DFT results

Formula  Symmetry  System  measured  Functional  Formation energy per atom [eV/atom]
La2Rh3C2  Cm  -  -  r²SCAN  -0.42
SnSc2O5  No. 2  no spin  -  r²SCAN  -3.06
Pd3Ru2Sb5  No. 11  -  -  r²SCAN+rVV10  -0.33
K2Mg2Al2(OH)F11  P212121  -  -  r²SCAN  -3.46
ScNi2ErO5  No. 2  -  -  r²SCAN+U  -2.74
TaGaPtTe5  No. 12  -  -  r²SCAN+rVV10  -0.40
IrZn2Sb  Cmc21  -  -  r²SCAN+rVV10  -0.24
NbNiB  Pnma  -  -  r²SCAN  -0.62
Co2As2O7  No. 5  -  -  r²SCAN+U  -1.42
Sc2FeCuO5  No. 194  -  -  r²SCAN+U  -2.73
SnHfYN3  No. 1  -  -  r²SCAN+rVV10  -1.38
Sc2CaSrO5  No. 4  -  -  r²SCAN  -3.49
In2Al  Immm  -  -  r²SCAN  0.17
NiHfSe4  P2  -  -  r²SCAN+rVV10  -0.92
TiSnF6  R-3  -  -  r²SCAN+U  -3.15
Sn7Ge3  No. 2  -  -  r²SCAN  0.03
Mn3MoAs3  No. 8  -  -  r²SCAN+rVV10  -0.37
GeS2  Pmc21  -  GeS2 (phase not stated): formation enthalpy = -125.4 kJ/mol (298 K)  r²SCAN+rVV10  -0.36
Nb2TiMg  No. 6  -  -  r²SCAN  0.02
Cr2Sc4Fe3Mn3O18  No. 157  -  -  r²SCAN+U  -2.59
Co2Hf2NbN5  C2/m  -  -  r²SCAN  -1.06
Mo4Te3  No. 11  -  -  r²SCAN+rVV10  -0.15
ScLaC2  No. 12  no spin  -  r²SCAN+rVV10  -0.38
AlSr2SbO5  No. 29  -  -  r²SCAN  -2.75